## fluorine-terminated m-HfO2(001) with a bridging F density of 7.6 nm⁻², C atom (bonded to O and 2 C) of intact adsorbed hexafluoroacetylacetone (enol), θ = 0.95 nm⁻²
HSE06 ΔSCF on r²SCAN+rVV10 geometries results
remark: its lab check passed, but had no case like this; one of several forms of this termination; the surface is metastable, as it has a lower form; at best metastable, as a reacted form is lower
C 1s BE (vs. E_vac of the adsorbate-free surface, one-point calibration to experiment): 292.48 eV